| Compound | Space group | Case | Theory | Remark | Theoretical widest band gap in the vicinity of the Fermi level [eV] | net spin magnetisation per cell [μ_B] | Maximum spin magnetic moment on a single atom [μ_B] |
|---|---|---|---|---|---|---|---|
| tetragonal PbTiO3 | P4mm | Sb substituting for Ti, 1 in 8 | DD-RSH-CAM | doubtful | 2.165 | 1 | 0.638 |